First-principles data

diamond cubic Si (space group Fd-3m), interstitial rhenium (Re_i), charge 0, spin 1/2, about D2 symmetry, nucleus: Si with 4 Si at 2.35 to 2.36 Å, 4.5 Å from the atom with the most spin, mean of 4 alike, the higher in isotropic coupling's size of 2 such | PBEsol on HSE06 geometries (remark: not a gapped ground state in this method; sensitive to the k-mesh; the isotropic part lacks core polarization) | isotropic ²⁹Si hyperfine coupling a: -17.1 MHz | axial ²⁹Si hyperfine coupling b (A∥ = a + 2b): -0.36 MHz
4H-SiC (space group P63mc), C on Si's site next to a vacancy of Si, 4H polytype, charge -3, spin 1/2, on the hexagonal site of Si and the quasi-cubic site of Si, about Cs symmetry, nucleus: Si with 4 C at 1.86 to 1.92 Å, 1.88 Å from the atom with the most spin, mean of 2 alike | r2SCAN on HSE06 geometries (remark: the isotropic part lacks core polarization) | isotropic ²⁹Si hyperfine coupling a: 38.8 MHz | axial ²⁹Si hyperfine coupling b (A∥ = a + 2b): 1.14 MHz
beta-Si3N4 (space group P63/m), Mg on Si's site next to a vacancy of N, charge 0, spin 1/2, on the N site with 3 Si at a mean 1.73 Å, about Cs symmetry, nucleus: Si with 3 N at 1.69 Å, 3.42 Å from the atom with the most spin | hybrid DFT (HSE06) (remark: this charge is never the stable one; the isotropic part lacks core polarization) | isotropic ²⁹Si hyperfine coupling a: -127 MHz | axial ²⁹Si hyperfine coupling b (A∥ = a + 2b): -18.5 MHz
α-quartz SiO2 (space group P3221), silicon-site beryllium (Be_Si), charge -1, spin 1/2, about C1 symmetry, nucleus: Si with 4 O at 1.61 to 1.62 Å, 4.25 Å from the atom with the most spin | hybrid DFT (HSE06) (remark: the isotropic part lacks core polarization) | isotropic ²⁹Si hyperfine coupling a: -1.97 MHz | axial ²⁹Si hyperfine coupling b (A∥ = a + 2b): -0.37 MHz